Computed values

| Compound | Symmetry | System | Theory | Remark | Result |
|---|---|---|---|---|---|
| HfZrO4 | Pc | Al on Zr's site next to F on O's site, polar orthorhombic phase, Hf and Zr in alternate (001) planes, charge +1, spin 1/2, on the O site with 2 Hf and 1 Zr at a mean 2.11 Å, about C1 symmetry, nucleus: F with 2 Hf at 2.11 to 2.26 Å and 1 Al at 2.29 Å, part of the defect, 2.92 Å from the atom with the most spin | DD-PBE0 on HSE06 geometries | a lower, rearranged state exists | isotropic ¹⁹F hyperfine coupling a -8.03 MHz; axial ¹⁹F hyperfine coupling b (A∥ = a + 2b) 1.84 MHz; net spin on the atom (in its Voronoi cell) -0.001 electrons |
| 4H-silicon carbide | P6<sub>3</sub>mc | silicon-site vanadium adjacent to a fluorine interstitial defect, 4H polytype, charge +1, spin 1/2, on the quasi-cubic site of Si, about C1 symmetry, nucleus: F with 1 C at 1.44 Å and 1 V at 1.85 Å, part of the defect, 1.85 Å from the atom with the most spin | DD-PBE0 on HSE06 geometries | - | isotropic ¹⁹F hyperfine coupling a 12.4 MHz; axial ¹⁹F hyperfine coupling b (A∥ = a + 2b) 12.8 MHz; net spin on the atom (in its Voronoi cell) 0.018 electrons |
| HfO2 | Pca21 | F on O's site next to F on O's site, charge -1, spin 1/2, on the O site with 3 Hf at a mean 2.10 Å and the O site with 4 Hf at a mean 2.18 Å, about C1 symmetry, nucleus: F with 3 Hf at 2.12 to 2.30 Å, 1 F at 2.24 Å and 2 O at 2.32 to 2.43 Å, part of the defect, 3.28 Å from the atom with the most spin | PBEsol on HSE06 geometries | this charge is never the stable one; the electron may be partly the host's own; in a test radical the isotropic part was over 25% off the all-electron value | isotropic ¹⁹F hyperfine coupling a 59.2 MHz; axial ¹⁹F hyperfine coupling b (A∥ = a + 2b) 10.3 MHz |
| monoclinic ZrO2 | P21/c | F on O's site next to Si on Zr's site, charge 0, spin 1/2, on the O site with 4 Zr at a mean 2.21 Å, about C1 symmetry, nucleus: F with 3 Zr at 2.21 to 2.33 Å and 1 O at 2.48 Å, part of the defect, 2.76 Å from the atom with the most spin | r2SCAN on HSE06 geometries | this charge is never the stable one; in a test radical the isotropic part was over 25% off the all-electron value | isotropic ¹⁹F hyperfine coupling a 300 MHz; axial ¹⁹F hyperfine coupling b (A∥ = a + 2b) 33.9 MHz |